Computed values

| crystal | space group | functional | permittivity at 633 nm (ε1) | permittivity at 633 nm (ε2) |
|---|---|---|---|---|
| ZrPSe | Immm, #71 | r²SCAN | 15 | 6.1 |
| Sr2RhGa3 | P63/mmc | r²SCAN | -0.73 | 16 |